ordered Mg0.2Cd0.6Hg0.2O (P1) / LDA (remark: doubtful: the cell and its end members may not have kept one structure) / mixing enthalpy with respect to I-4 MgCd4O5 and I-4 MgHg4O5 -1.640 meV/atom